DFT results

Crystal, Method, Remark, "log10(k_obs/s⁻¹) under pseudo-first-order conditions, 100 Pa co-reactant, 200 °C", "log10(k_obs/s⁻¹) under pseudo-first-order conditions, 100 Pa co-reactant, 300 °C", "log10(k_obs/s⁻¹) under pseudo-first-order conditions, 100 Pa co-reactant, 400 °C"
gas-phase reaction SiBr4 + HF → SiFBr3 + HBr, transition-state theory on ωB97M(2)//PBE0-D3(BJ), not checked against measurements; the barrier from the reactants' complex may be much higher, -10.9, -8.4, -6.6